{"compound": "wurtzite AlN with Sr on 4.17% of the cation sites and Zr on 4.17% of the cation sites", "system": "stress-free, one quasi-random Al44Sr2Zr2N48 cell", "method": "DFT-LDA", "remark": "the same calculation in r2SCAN+rVV10 missed its lab check", "ε∞ (E ⊥ c)": 4.80, "high-frequency dielectric constant parallel to the c axis": 5.01}
{"compound": "HfO2", "space_group": "Pca21", "system": "interstitial Ar", "method": "DD-RSH-CAM", "remark": "the carriers may be the host's own; a lower state may be missing; the guest may have taken a host atom's site; this method missed its lab check", "(+2/0) defect level above the top of the valence band [eV]": 2.38, "(+2/0) defect level below the bottom of the conduction band [eV]": 4.72}
{"compound": "gaseous ReOCl3⁻", "system": "doublet, anion of: trichlorooxorhenium", "method": "ωB97X-D3(BJ)", "E_ZPE [eV]": 0.167, "lowest normal-mode frequency (harmonic) [cm⁻¹]": 57, "highest harmonic vibrational frequency [cm⁻¹]": 1032}
{"compound": "extra Cd atom in fluorosilicate glass (SiOF) with 7% F", "system": "charge state q = 0, lowest-energy site per supercell, averaged over supercells", "method": "r2SCAN meta-GGA", "remark": "not checked against measurements; the glass is a bond-switching model", "solution energy relative to bulk Cd [eV]": 1.01, "dissolution energy with respect to a free Cd atom [eV]": -0.06}
{"compound": "AlN (aluminum nitride)", "system": "C atom occupying a N lattice site (CN), ground-state configuration in each charge state", "method": "HSE06 hybrid DFT", "remark": "not checked against measurements", "trace of the relaxation volume tensor for q = -1, E_F at the VBM [Å³]": 4.4, "ΔV_rel (q = -1, E_F = E_C) [Å³]": -2.6, "dΔE_f/dε for (001) in-plane biaxial strain (positive in tension), q = -1, ε_F = 0 at the VBM [meV/%]": -200, "rate of change of formation energy with axial tensile strain, stress applied along [100] only, charge -1, electron chemical potential at the valence band maximum [meV/%]": -71}
{"compound": "a 2-atom Ru cluster on bare bixbyite In2O3(111)", "system": "lowest form found, including any reaction with the surface", "method": "rev-vdW-DF2", "remark": "the same calculation in r2SCAN+rVV10 missed its lab check; it reacts with the surface, and a lower structure may well be missing", "cluster binding energy per atom vs. separated adatoms on the surface (positive = bound) [eV]": 0.53, "E_f/atom, referenced to the bulk metal [eV]": 2.29, "cohesive energy per atom of the adsorbed cluster, including its bonding to the surface, vs. free atoms (positive = bound) [eV]": 4.87}
{"compound": "a-In–Ga–Zn–O with cation ratio In:Ga:Zn = 3:1:2", "system": "O atom (neighbours Zn at 1.87 Å (which has 3 O), Zn at 1.97 Å (4 O), In at 2.14 Å (6 O); 3.0 Å from the defect) at an O vacancy (charge +1; the missing O was bonded to 1 In, 1 Ga and 2 Zn; nearest metals Ga at 2.0 Å, Zn at 2.1 Å, Zn at 2.3 Å, In at 2.6 Å and Ga at 3.3 Å)", "method": "HSE06 on r2SCAN geometries", "remark": "a learned potential made the glass; this form is never the stable one in HSE06", "s-like net spin within the atom's PAW radius [electrons]": 0.002, "atomic p spin population (PAW sphere) [electrons]": 0.023}
{"compound": "Al-terminated θ-CuAl2(001) with 16.0 O atoms per nm², deposited at random and annealed", "system": "mean of 2 samples, 144 Å² surface cell", "method": "r2SCAN meta-GGA", "mean Al-O bond length between added atoms and substrate [Å]": 1.82, "mean Cu-O bond length between added atoms and substrate [Å]": 2.01}